[rev-vdW-DF2] reaction SiH2SiH2* → 2 SiH2* on Si-terminated ZrSi2(021) (axes c < a < b) (remark: not checked against measurements): surface reaction energy ΔE, each adsorbate in its own cell = 0.28 eV
[HSE06-D3(BJ)//r2SCAN+rVV10] otherwise clean Si(001)-2×1 with rebonded SB steps, reaction PH2* → PH* + H* (decomposition of an adsorbed fragment; the group's H moves to a surface Si atom that is three or more bonds from its site, and its P atom bonds to a surface Si atom that is bonded to its site) at two neighbouring rebonded atoms at a step's foot (Si-PH2 and Si-H), 4.73 nm² cell (remark: not checked against measurements; a bare dimer is flat rather than buckled in some state; its electronic state is in doubt; the steps were kept buckled, though a level form with spins is lower in some methods): ΔEr (product at best site found) = -1.00 eV
[r2SCAN+rVV10] otherwise H-covered Ge(001)-2×1, reaction Si3H8(g) → Si2H5* + SiH3* (dissociative adsorption; Si2H5 goes to the Ge atom and SiH3 to the Sn atom) at the two atoms of one dimer (bare Ge and bare Sn), 2.56 nm² cell (remark: not checked against measurements; one fragment hasn't reached its own site; other bonds change too): E(product) − E(separated reactants) = -0.52 eV
[r2SCAN on r2SCAN+rVV10 geometries] C96H54 model of a-C:H at 36 at% H, reaction C-C + HBr → C-Br + H-C of one molecule with one C-C bond, at one 1.58 Å bond picked for a low transition state, with the attacked C bonded to 4 C, and the leaving C to 1 H and 2 C at angles of 110° and 125° to the bond (remark: the same calculation in r2SCAN+rVV10 missed its lab check on reaction energies; the glass is a bond-switching model): E(product) − E(empty glass) − E(free molecule) = 0.59 eV
[HSE06-D3(BJ)//r2SCAN+rVV10] hydroxylated monoclinic ZrO2(-111), with 2.3 terminal OH, 2.3 bridging OH and 2.3 H2O per nm², reaction O-H* + MgCp2 → O-Mg(C5H5)* + CpH (first ligand exchange), 1.33 nm² cell (remark: not checked against measurements): reaction energy with both reactants and products at infinite separation = -1.60 eV, energy change from separated reactants to products still adsorbed on the surface = -1.84 eV, desorption energy E_des (gaseous product) = 0.24 eV
[HSE06-D3(BJ)//r2SCAN+rVV10] ScF3(100) at its fivefold site, ligand transfer F* + TiCl4 → Cl* + TiFCl3, which hands Cl to a top Sc atom (originally bonded to 5 F; already with 2 Cl in place of as many F), 1.62 nm² cell (remark: not checked against measurements; other bonds change too): energy of the separated products relative to the separated reactants = -0.31 eV, reaction energy with products still adsorbed, relative to the separated reactants = -0.95 eV, desorption energy of the product molecule = 0.64 eV
[RPBE//rev-vdW-DF2] Al(CH3)F2(ads) → Al(CH3)F(ads) + F(ads) on RuAl(110) with mixed Al/Ru termination (remark: this method puts whole depositions too far uphill): surface reaction energy ΔE, each adsorbate in its own cell = 0.59 eV
[RPBE//rev-vdW-DF2] the reaction Ti(CH3CH(CH3)O)3* → TiO(CH3CH(CH3)O)2* + CH3CHCH3* on N/Ti-terminated TiN(100) (remark: this method puts whole depositions too far uphill): surface reaction energy ΔE, each adsorbate in its own cell = -0.48 eV